We ran GW (G₀W₀@PBE) on α-caesium lead bromide (ε = +3% along [110], all other strain components zero) and found that its calculated band gap Eg is 2.43 eV. When ordered Mg0.5Cd0.25Zn0.25O (space group P4/mmm) is calculated with DFT (PBEsol), the calculated band gap Eg is 0.15 eV.